{"formula": "tetragonal PbMgSe2", "sg": "P4/mmm", "xc": "SevenNet-0 (machine-learned potential)", "lowest zone-centre optic mode frequency (negative when imaginary) [cm⁻¹]": 38.09}
{"formula": "monoclinic K4LiCuAsBi", "sg": "Cm", "xc": "PET-OMAD-S (machine-learned potential)", "lowest zone-centre optic mode frequency (negative when imaginary) [cm⁻¹]": 53.12}
{"formula": "Ba2MgSO6", "sg": "Fm-3m", "xc": "SevenNet-0 (machine-learned potential)", "lowest zone-centre optic mode frequency (negative when imaginary) [cm⁻¹]": -333.6}
{"formula": "monoclinic Ni7Pt5", "sg": "Cm", "xc": "EAM (force field)", "lowest zone-centre optic mode frequency (negative when imaginary) [cm⁻¹]": 86.47}
{"formula": "orthorhombic MgIn2Te4 (magnesium indium telluride)", "sg": "Ama2", "xc": "GGA-PBEsol", "lowest zone-centre optic mode frequency (negative when imaginary) [cm⁻¹]": 21.72}
{"formula": "trigonal AlAsSiS", "sg": "P3m1", "xc": "PET-OMAD-S+D3(BJ) (machine-learned potential)", "remark": "doubtful: it relaxed to a cell whose proportions differ from the given one's by over 8%", "lowest zone-centre optic mode frequency (negative when imaginary) [cm⁻¹]": 60.05}
{"formula": "triclinic BiScTe3", "sg": "P-1", "xc": "SevenNet-l3i5 (machine-learned potential)", "lowest zone-centre optic mode frequency (negative when imaginary) [cm⁻¹]": 28.44}
{"formula": "triclinic C24H18N6", "sg": "P-1", "case": "1 GPa", "xc": "PET-OMAD-S+D3(BJ) (machine-learned potential)", "lowest zone-centre optic mode frequency (negative when imaginary) [cm⁻¹]": 60.88}
{"formula": "hexagonal La2O2S", "sg": "P-3m1", "case": "+1.5% biaxial strain in the (0001) plane", "xc": "DFT-LDA", "lowest zone-centre optic mode frequency (negative when imaginary) [cm⁻¹]": 109.4}
{"formula": "tetragonal Mo3Ti2Ta", "sg": "I4/mmm", "xc": "GGA-PBEsol", "lowest zone-centre optic mode frequency (negative when imaginary) [cm⁻¹]": 55.63}
{"formula": "cubic ZnKRbS", "sg": "F-43m", "xc": "r²SCAN", "lowest zone-centre optic mode frequency (negative when imaginary) [cm⁻¹]": 63.00}
{"formula": "rhombohedral GaNiGe2O6", "sg": "R3", "xc": "CHGNet 0.3.0 (machine-learned potential)", "lowest zone-centre optic mode frequency (negative when imaginary) [cm⁻¹]": 128.9}